| Formula | Case | Theory | Remark | Result |
|---|---|---|---|---|
| amorphous hydrogenated silicon carbide (a-SiC:H) containing 42 at.% hydrogen (Si40C44H60 model) | reaction Si-Si + H2O → Si-OH + H-Si of one molecule with one Si-Si bond, at one 2.49 Å bond picked for a low product, with the attacked Si bonded to 1 H, 2 C and 1 Si, and the leaving Si to 3 C and 1 Si at angles of 98°, 107° and 135° to the bond | r2SCAN+rVV10 | the glass is a bond-switching model | ZPE correction to the energy of the unreacted molecule next to the bond (relative to the free gas and bare glass) 0.08 eV; zero-point energy (ZPE) contribution to the transition state energy, referenced to the isolated molecule and the empty glass 0.09 eV; ΔE_ZPE for the reaction (starting from the free gas and the empty glass) 0.06 eV |
| amorphous Si36N22C28H54 (SiCN:H, [H] = 39 at.%) | reaction Si-H + H2O → Si-OH + H2 of one molecule with one Si-H bond, at one 1.49 Å bond picked for a low transition state, with the attacked Si bonded to 1 H, 2 N and 1 C, and the leaving H to 1 Si | r2SCAN+rVV10 | the glass is a bond-switching model | ZPE correction to the energy of the unreacted molecule next to the bond (relative to the free gas and bare glass) 0.04 eV; ZPE correction to the reaction energy (relative to the free gas and the empty glass, by-product removed to the gas phase) -0.15 eV |